Calculated properties

With CCSD(T)//PBE0-D3(BJ), we obtain for the gas-phase reaction TaF5 + H2S → TaF4(SH) + HF (remark: not checked against measurements; the saddle lies below the separated products; the barrier from the reactants' complex may be much higher) a ΔH^‡ at 298 K for one step, referenced to isolated reactants of 40.4 kJ/mol.
Calculations on a B_In center in bixbyite In2O3 (space group Ia-3) (on the 24d site with 6 O neighbours at a mean 2.19 Å) with DD-RSH-CAM yield a shortest B–O bond length, q = +4 of 1.37 Å, a distance of the B atom from the lattice site, charge +4 of 1.12 Å, a shortest B–O bond length, q = +3 of 1.44 Å, a distance of the B atom from the lattice site, charge +3 of 0.87 Å, a shortest B–O bond length, q = +2 of 1.44 Å and a distance of the B atom from the lattice site, charge +2 of 0.89 Å.
Calculations on acetic acid adsorbed on wurtzite CoO(0001) with 5.7 bridging OH per nm² (a model of cobalt's native oxide) (1.40 nm² cell, gas at 10 Pa) with transition-state theory on optB88-vdW//r2SCAN+rVV10 (remark: not checked against measurements; this method nearly closes the oxide's gap) yield a log10 of the equilibrium fractional coverage by the intact molecule at 250 °C, ignoring reactions of -6.0.
Calculations on dissociative electron ionisation of an isolated PCl molecule into P⁺, neutral Cl and 2 outgoing electrons with ωB97M-V//ωB97X-D3(BJ) (remark: not checked against measurements) yield a thermodynamic threshold energy at 0 K of 13.69 eV.